PBE0-D3(BJ) predicts that the gas-phase reaction Mg(triaz)2 → Mg(triaz) + triaz (triaz: 1,3-diisopropyltriazenido) (remark: not checked against measurements) has an enthalpy of bond dissociation at 298 K of 403.5 kJ mol⁻¹ and a molar reaction entropy Δ_rS_m at 298 K and 1 bar of 210 J/(mol K).